crystal & symmetry & system & theory & remark & result \\
\hline
bare (111) facet of bixbyite-structured Y$_2$O$_3$ & - & reaction Y* + 3 CH3COOH(g) → Y vacancy holding 3 H + Y(CH3COO)3(g) at a top Y atom (originally bonded to 5 O), 1.94 nm² supercell & RPBE//r2SCAN+rVV10 & r2SCAN+rVV10 missed its lab check on which materials etch & overall reaction energy per atom removed -1.10 eV \\
a-InGaZnO$_4$ terminated by OH at an areal density of 6.9 nm⁻² & - & band of the Ga-O stretch of OH bonded to Ga and W (mixed with the antisymmetric W-F stretch of F bonded to W; Ga-F stretch of F bonded to Ga and W; one mode per cell) at the reacting site before the step O-H* + O-WF5* → (O)2WF4* + HF (earlier: WF6 binds at O-H and loses F as HF), 1.2 nm² surface cell & DFT (PBEsol) & not checked against measurements; one small patch, and a learned potential made the glass & infrared intensity (per cell, field normal to the surface) 3.3 km/mol \\
wurtzite beryllium oxide & P6$_3$mc & (Li$_{Be}$–B$_{Be}$) defect complex, net charge 0 e & r2SCAN meta-GGA & such values missed their lab check & initial-state O 1s binding-energy shift from the perfect crystal (one atom 1.0 Å from the defect's centre) 0.34 eV; initial-state O 1s binding-energy shift from the perfect crystal (mean over 2 atoms 2.0 Å from the defect's centre) 1.02 eV; initial-state O 1s binding-energy shift from the perfect crystal (one atom 2.3 Å from the defect's centre, the lower in value of 2 sorts there) -1.02 eV; initial-state O 1s binding-energy shift from the perfect crystal (one atom 2.3 Å from the defect's centre, the higher in value of 2 sorts there) -0.93 eV; initial-state O 1s binding-energy shift from the perfect crystal (one atom 2.8 Å from the defect's centre) 1.04 eV; initial-state O 1s binding-energy shift from the perfect crystal (one atom 3.0 Å from the defect's centre, the lower in value of 2 sorts there) -1.09 eV \\
one Si atom on free-standing graphene with a single C vacancy & - & - & r2SCAN+rVV10 & r2SCAN+rVV10 missed the one such barrier measured & energy relative to an adatom on the pristine sheet (at the transition state for passing through) -7.38 eV \\
anatase TiO2 with 1 S for O in 16 formula units & - & stress-free, space group Pm, the ideal anatase cell's axes a ≤ b, single domain at 0 K and fixed strain & DFT-LDA & the same calculation in r2SCAN+rVV10 missed its lab check; functionals give different space groups; the cell is polar, so this may be a frozen ferroelectric's response & mean static permittivity 52.0; static permittivity along a 44.9; static permittivity along b 83.4; static permittivity along c 27.6 \\
non-crystalline Al$_2$O$_3$ layer over a non-crystalline InGa$_3$Zn$_2$O$_8$ underlayer & - & added O atom (bonded to 3 Al at 1.80 to 1.91 Å; 2.8 Å into the amorphous Al2O3 from the interface) at interstitial O (charge -2; 2.8 Å into the amorphous Al2O3 from the interface) in a stack & r2SCAN ΔSCF on HSE06 geometries & atoms' shifts narrowly missed their lab check; one small model of the interface; includes a wider rearrangement of the stack & core-level O 1s binding-energy shift (relative to the mean line inside the amorphous Al2O3 without the defect) -2.46 eV \\
a single Zn adatom on Ir(100) & - & - & r2SCAN+rVV10 & - & distance to the nearest Ir atom (at the easiest hop's saddle) 2.45 Å; height above the clean surface's outermost atom (at the easiest hop's saddle) 2.02 Å; Bader charge (at the easiest hop's saddle) 0.45 e; magnitude of its Hirshfeld spin moment (at the easiest hop's saddle) 0.00 μB \\
orthorhombic zirconium disilicide & Cmcm & freestanding [001]-oriented nanowire, 1.32 nm in diameter,, 30 atoms/cell, cell formula Zr$_{10}$Si$_{20}$ & r2SCAN meta-GGA & - & mean change in bond length on relaxing from the ideal cut -1.1 %; largest distance between nuclei across the wire 12.5 Å \\
gaseous SnCl4(thf) & - & name: tetrachloro(tetrahydrofuran)tin & binary-encounter-Bethe (BEB) theory on Hartree-Fock orbitals with an ωB97M-V threshold & this method missed its lab check & peak total electron-impact ionization cross section 25.8 Å² \\
wurtzite ZnO co-doped with Li (4.17% of cation sites) and Y (4.17% of cation sites) & - & stress-free, one Zn$_{44}$Li$_2$Y$_2$O$_{48}$ SQS, most favourable unconstrained ferroelectric reversal path identified in a cell of 48 f.u. & r2SCAN+rVV10 & - & volume per cation site (at the transition state) 24.05 Å³; c/a ratio (at the transition state) 1.568; computed band gap (at the transition state) 1.37 eV \\
pristine Mo(100) after an uptake of 5.1 Cl atoms nm⁻² & - & recoil ejection of Cl from the surface, 4.962 eV Cl recoil perpendicular to and away from the surface, outermost site, 2 Cl–Mo surface bonds, cell area 0.79 nm², 0 K, one run & r2SCAN molecular dynamics & - & magnetic moment within the Cl's atomic spheres (at 10.16 fs) 0.00 μB; magnetic moment within the Cl's atomic spheres (at 22.25 fs) 0.00 μB; magnetic moment within the Cl's atomic spheres (at 36.76 fs) 0.00 μB; magnetic moment within the Cl's atomic spheres (at 51.25 fs) 0.00 μB; magnetic moment within the Cl's atomic spheres (at 71.91 fs) 0.00 μB \\
bare monoclinic ZrO2(-111) & - & band of the rock of CH3 bonded to Si (the higher in wavenumber of 2 such; 3 modes per cell) at the reacting site after the step SiMe3(NMe2) → SiMe3* + NMe2*, 1.3 nm² cell & r2SCAN+rVV10 & such values missed their lab check in r2SCAN+rVV10; the product may have lower forms & harmonic wavenumber (intensity-weighted mean) 846 cm-1; harmonic wavenumber with D in place of H 732 cm-1 \\
a-InGaZnO (In:Ga:Zn = 3:1:1) & - & O atom (bonded to 3 In and 1 Zn at 2.16 to 2.27 Å), quenched sample no. 7, free of defects & HSE06 on r2SCAN geometries & such values missed their lab check; a learned potential made the glass & quadrupole coupling C_Q of ¹⁷O 2.29 MHz \\
elementary step CH$_3$CHNCH$_3$* + * → CH$_3$CNCH$_3$* + H* on NiAl(100) with Al termination & - & - & r2SCAN+rVV10//rev-vdW-DF2 & the same calculation in rev-vdW-DF2 missed its lab check & activation barrier from the adsorbed reactant 0.55 eV; energy of the transition state relative to the gas-phase reactant -2.10 eV \\
AlN:O (P63mc, [O] = 1.3×10²¹ cm⁻³, 2.78% of N sites) & - & periodic dopants in charge state q = 0, undoped lattice parameters from r2SCAN, w/o SOC & HSE06 on r2SCAN geometries & not checked against measurements & shift of the valence band edge on doping (aligned at the host's cores) -0.061 eV; spectral weight kept by the valence band edge 97 %; share of the valence band edge on O 0.4 %; shift of the conduction band edge on doping (aligned at the host's cores) -0.402 eV; spectral weight kept by the conduction band edge 87 %; share of the conduction band edge on O 5.9 % \\
In/β-Si$_3$N$_4$(0001) (single adatom, clean surface) & - & - & rev-vdW-DF2 & the same calculation in r2SCAN+rVV10 missed its lab check on metal adatoms; the adatom is metastable, as it's lower once it enters or rearranges the surface; the surface is metastable, as it has a lower form & adsorption energy from the free atom (negative if bound) -2.892 eV \\
am-Ga$_2$O$_3$ & - & Ga atom (bonded to 4 O at 1.85 to 1.89 Å), quenched sample no. 5, free of defects & r2SCAN meta-GGA & such values missed their lab check; a learned potential made the glass; the sign means little, as η is near 1 & quadrupole coupling C_Q of ⁷¹Ga 17.2 MHz; field-gradient asymmetry η 0.96 \\
boron nitride & - & recoil event initiated on the boron sublattice, hexagonal BN structure, bonded to 3 N, 192-atom cell at 0 K, at r2SCAN+rVV10's lattice, kicked about 3° off [0001], 88° from pointing at a bonded neighbour, on a line that passes 0.2 Å from the N atom 3.2 Å ahead, one trajectory after a recoil of 39.1 eV & r2SCAN molecular dynamics & - & kinetic energy of the struck atom (at 2.13 fs) 36.81 eV; kinetic energy of the struck atom (at 2.99 fs) 34.81 eV; kinetic energy of the struck atom (at 4.76 fs) 30.21 eV; kinetic energy of the struck atom (at 7.14 fs) 25.04 eV; kinetic energy of the struck atom (at 10.31 fs) 8.84 eV; kinetic energy of the struck atom (at 15.24 fs) 1.37 eV \\
an O vacancy near the interface of orthorhombic HfO2(100) on amorphous SiO2 & - & 0.6 Å into the amorphous SiO2 from interface 1, at a site bonded to 1 Hf + 1 Si & r2SCAN meta-GGA & one site in one model; shallow levels aren't counted; the carrier is trapped on other atoms nearby & stable charge with the Fermi level at the VBM of orthorhombic HfO2 2 e; stable charge with the Fermi level at the CBM of orthorhombic HfO2 -2 e \\
Ni & Fm-3m & Cr on Ni's site next to a vacancy of Ni, in the lowest form on its migration path & DFT (PBEsol) & - & local moment on the solute -1.6 μB; change in the total moment from the defect -5.7 μB \\
rutile SnO2 & P42/mnm & Al on Sn's site next to Nb on Sn's site, charge +1, spin 1/2, about Cs symmetry, nucleus: Sn with 6 O at 2.03 to 2.25 Å, 2.25 Å from the atom with the most spin & DD-PBE0 on HSE06 geometries & - & net spin on the atom (in its Voronoi cell) -0.006 electrons \\
intermediate in the aqueous cleavage of the Si-O bond of Si(OH)3-OSi(CH3)3 (a cluster model of a silylated oxide or low-k film) by F⁻ & - & 3 further explicit waters, etchant at 1 mol/L, associative path; at this point: adduct & ωB97M-V/SMD//B3LYP-D4 & - & Si-O Wiberg bond order (bond to the leaving group) 0.55; intrinsic atomic orbital charge on the central Si 1.90 e; intrinsic atomic orbital charge on the leaving O -1.01 e; Si-F Wiberg bond order (new bond) 0.47 \\
zinc-blende GaAs & F-43m & Sn on Ga's site next to a vacancy of Ga, charge 0, spin 1, about Cs symmetry, nucleus: Sn with 4 As at 2.58 to 2.61 Å, part of the defect, 5.93 Å from the atom with the most spin & HSE06 hybrid DFT & probably depends on the cell's size; the isotropic part lacks core polarization & principal ¹¹⁹Sn hyperfine value (smallest in size) -15.9 MHz; principal ¹¹⁹Sn hyperfine value (middle in size) -16.4 MHz; principal ¹¹⁹Sn hyperfine value (largest in size) -32.7 MHz \\
amorphous In-Ga mixed oxide with a molar In-to-Ga ratio of 2:1 & - & O atom (bonded to 2 In and 1 Ga; 3.28 Å from the defect) at an O vacancy (charge 0; the missing O was bonded to 1 In and 2 Ga; nearest metals In at 1.5 Å, Ga at 1.9 Å, In at 3.2 Å, Ga at 3.2 Å and Ga at 3.4 Å) & r2SCAN meta-GGA & not checked against measurements; a learned potential made the glass; includes a lasting rearrangement of the glass; with the core hole its sign may differ & initial-state O 1s binding-energy shift (relative to its element's mean in the defect-free film) -0.17 eV; initial-state O 1s binding-energy shift (relative to the same atom without the defect) -0.35 eV \\
bixbyite Dy₂O₃ & - & copper incorporated on the dysprosium sublattice, 8a site, CN = 6 (O), d_avg = 2.28 Å & DD-RSH-CAM & this method missed its lab check & lowest stable charge -2 e \\
wurtzite aluminum nitride & - & (H$_{i}$–Li$_{Al}$) defect complex, charge -1, C3v symmetry, local vibrational mode: the highest of 2, mainly a stretch of N-H & HSE06 at r2SCAN's lattice & - & harmonic wavenumber 3621 cm-1 \\
α-cristobalite SiO$_2$(101) slab bearing 4.9 single silanols (≡Si-OH) per square nanometer of surface & - & gain peak (mostly the antisymmetric C-H stretch of CH3 bonded to N; the lower in wavenumber of 2 such) in the infrared difference spectrum (after less before, reacting groups only, field normal to the surface, 20 cm-1 line width) of the step O-H* + HfCp(NMe2)3 → O-Hf(C5H5)(NMe2)2* + HNMe2, 1.6 nm² surface cell & r2SCAN+rVV10 & such values missed their lab check in r2SCAN+rVV10; the product may have lower forms & harmonic wavenumber 2992 cm-1 \\
SiH$_2$I$_2$ on Si/Ti-terminated Ti$_5$Si$_3$(0001) & - & - & rev-vdW-DF2 & the program warned about an electronic state; an adsorbate has partly split; some starts fell apart, so it may be short-lived & zero-point energy change on adsorption 0 eV; net Bader charge on the adsorbate -1.19 e; work function change on adsorption (one adsorbate per 1.44 nm²) 0.31 eV; highest harmonic wavenumber of the adsorbate 2179 cm-1 \\
As on Ga's site near the interface of Al2O3 on As-terminated In0.5Ga0.5As(001) & - & 5.5 Å into the In0.5Ga0.5As from interface 1, the upper As-terminated (001) face of In0.5Ga0.5As against Al2O3 & HISS & one site in one model; the same calculation in HSE06 missed its lab check & transition level above valence band of In0.5Ga0.5As (+2/+1) 0.23 eV; transition level above valence band of In0.5Ga0.5As (+1/0) 0.46 eV \\
SiH$_3$SiHSiH$_3$ on CoSi(100) with mixed Co/Si termination and an iPr-amd precoverage of 1.3 per nm² & - & 1.56 nm² cell, iPr-amd: N,N'-diisopropylacetamidinate & RPBE//rev-vdW-DF2 & the same calculation in rev-vdW-DF2 missed its lab check on clean surfaces & formation energy (against SiH4(g) and H2(g)) -0.60 eV \\
elementary step Al(CH$_3$CH(CH$_2$)CH$_3$)2* + ZrI$_4$* → Al(CH$_3$CH(CH$_2$)CH$_3$)2I* + ZrI$_3$* over the Al-terminated D023 ZrAl$_3$(110) slab & - & - & r2SCAN+rVV10//rev-vdW-DF2 & the same calculation in rev-vdW-DF2 missed its lab check; close to its periodic image, so may depend on the cell's size & activation barrier from the separately adsorbed reactants 0.71 eV \\
baddeleyite-type hafnium oxide & - & Br$_{O}$ defect, charge 0, spin 1/2, on the O site with 3 Hf at a mean 2.08 Å, about C1 symmetry, nucleus: Hf with 7 O at 2.04 to 2.23 Å, 3.24 Å from the atom with the most spin & DD-PBE0 on HSE06 geometries & - & net spin on the atom (in its Voronoi cell) 0.034 electrons \\